Simulation summary

When a (001) surface slab of ZnP₂ (about 14 Å thick) is calculated with PBE+D3(BJ), the ionization energy is 5.03 eV.
We ran PBE on MnP-type PtSi and found that its lattice constant a is 5.661 Å, its lattice constant b is 3.626 Å, its lattice constant c is 6.011 Å, its density is 12.01 g/cm³, its mean distance to the nearest neighbour is 2.444 Å and its mean distance from Si to its 8 nearest neighbours is 2.632 Å. As measured, it has a = 5.93 Å (oP8, on the paper's own axes) and a density of 12.4 g/cm³ (300 K).
When AlGa5P2As4 in P1 is calculated with PBEsol, the density is 4.676 g/cm³, the mean distance to the nearest neighbour is 2.389 Å, the lattice constant a is 6.844 Å, the lattice constant b is 6.845 Å, the lattice constant c is 6.845 Å and the mean distance from Ga to its 4 nearest neighbours is 2.419 Å.
When a Te_Mo× center in TaMoS₃Te in P3m1 (24-atom cell) is calculated with PBE+D3(BJ), the mean outward shift of the defect site's first shell of neighbours is 0.302 Å and the largest shift of a host atom is 0.302 Å.
When GeSi₅(100) in Imm2 (5.8 Å film, hydrogen-capped) is calculated with PBEsol, the electron affinity is 3.26 eV.
When φ-AgIn₂(101) in I4/mcm (11.1 Å film) is calculated with PW91 (remark: doubtful), the density of states within about 0.2 eV of the Fermi level is 0.382 states/eV per atom.
We ran PBEsol on the (11-20) surface of SnGeSeTe in R3m (4.2 Å film) and found that its ionization energy is 4.69 eV.
We ran r²SCAN on Hg₂SSe(112̄0) in P3m1 (6.4 Å film) and found that its surface energy is 0.21 J/m2.
We ran PBEsol on Li₃AlGa₂S₃Se₃(010) in Cm (5.5 Å film) and found that its ionization energy is 5.03 eV.
We ran PBEsol on a Mg_Ti center (site 2 of 2) in HfTi₂TaSi₈ in Pm (1 in 4) and found that its substitution energy is 2.52 eV.
We ran r2SCAN+rVV10 on a Ca_Cd center in CdH₂O₂ in P3̄m1 (1 in 9) and found that its substitution energy is -4.36 eV.
We ran PBE on InGa3O6 in Cm and found that its lattice constant a is 12.55 Å, its lattice constant b is 3.164 Å and its lattice constant c is 6.147 Å.